Computed values

Crystal, Symmetry, Case, Method, Remark, Result
gaseous Si(OH)(OMe)2⁺, -, "singlet, cation of: hydroxodimethoxosilicon", ωB97X-D3(BJ), -, ZPE 2.764 eV
"Zn_Ti in TiSi2(111) (C54 phase, Si-terminated, site depth 1.0 Å)", -, axes a < b < c, r²SCAN+rVV10 on rescaled rev-vdW-DF2 geometries, the same calculation in rev-vdW-DF2 missed its lab check on pure metals; the clean surface is partly reconstructed, "substitutional formation energy E_form (Zn supplied by solid zinc, Ti removed to solid titanium) 2.32 eV; impurity segregation energy, E(this site) − E(same site type 4.7 Å deep) -1.30 eV"
orthorhombic Ge1 Pd1 Y1, Imm2, "r2SCAN structure, axes a < c < b", r²SCAN + SOC + Boltzmann transport with a constant relaxation time, the same calculation in r2SCAN missed its lab check on Hall coefficients for a constant mean free path; so anisotropic that a polycrystal's value can lie far from the mean, "ordinary low-field Hall coefficient R_H for B ∥ a at 295 K (negative for electrons) 5.78 ×10⁻¹⁰ m³/C; ordinary low-field Hall coefficient R_H for B ∥ b at 295 K (negative for electrons) 14.5 ×10⁻¹⁰ m³/C; 295 K low-field ordinary Hall coefficient (B along c, electrons negative, holes positive) 10.7 ×10⁻¹⁰ m³/C; direction-averaged ordinary low-field Hall coefficient R_H at 295 K (negative for electrons) 10.3 ×10⁻¹⁰ m³/C"
orthorhombic zirconium dioxide, Pca21, "sulfur replacing oxygen, on the 4a site with 3 Zr + 1 O neighbours at a mean 2.23 Å, in the growth that favours it most, with chemical potentials relative to the elements of -1.89 eV for S and -4.68 eV for O", r²SCAN with HSE06 band edges, an unsure finite-size correction; not checked against measurements, charge-state +4 formation energy (E_F at the VB maximum) -4.41 eV
AgCl(100) facet, -, "reaction Ag* + Cl* + CF3COOH(g) → Ag(CF3COO)* + HCl(g) at a top Ag atom (originally bonded to 4 Cl), 1.81 nm² cell", r²SCAN+rVV10, "not checked against measurements; the whole slab distorted, so it may not be the real surface", ligand uptake energy (negative = exothermic) 0.45 eV
one W atom on free-standing monolayer 1H-WS2 with a vacancy of one W and three of its S neighbours (cut from the upper face), -, "where it lands from above, in a periodic sheet of 77 atoms", r²SCAN+rVV10, -, HOMO energy referenced to vacuum at the atom-bearing face -5.48 eV; E_LUMO − E_vac (atom side) -5.20 eV
hydroxylated bixbyite Y2O3(111) (3.1 bridging OH/nm²) after adsorption of 3.1 HF/nm², -, 1.94 nm² cell, HSE06//r²SCAN+rVV10, "a rebuilt layer, which a real surface needn't reach", "valence band edge of the top half of the slab, referenced to the vacuum level -5.87 eV; local LUMO energy in the slab's upper half (vacuum level as zero) -1.01 eV"
gaseous Zr(NMe2)(OH)2, -, name: (dimethylamido)dihydroxozirconium, ωB97M-V without VV10//ωB97X-D3(BJ), not checked against measurements, isotropic static electronic polarizability 14.7 Å3
surface reaction C2H2(ads) + O(ads) → CHC(ads) + OH(ads) on Ru(10-11), -, -, optB88-vdW//rev-vdW-DF2, not checked against measurements, reaction energy with each species adsorbed separately 0.35 eV
gaseous MoI4, -, name: molybdenum tetraiodide, ωB97M-V without VV10//ωB97X-D3(BJ), -, permanent electric dipole moment 0.00 D
cristobalite-like GeSe2, I-42d, interstitial O, HSE06, a lower state may be missing; this method missed its lab check, highest stable charge state 2 e; lowest stable defect charge state -2 e
Cl-passivated Si(001)-(2×1) with rebonded SB step edges, -, "reaction GeH4(g) + Cl* → GeH3* + HCl(g) (exchange with a surface group; the two bonds swap partners) at a surface Si atom that is rebonded to a step, 4.73 nm² cell", RPBE//r²SCAN+rVV10, not checked against measurements, ΔE‡ (from the adsorbed state) 2.10 eV; E_TS − E(separated reactants) 2.36 eV; reverse barrier from the adsorbed products 1.12 eV; overall kinetic barrier for reaction and desorption (largest cumulative climb between any state and a later one) 2.36 eV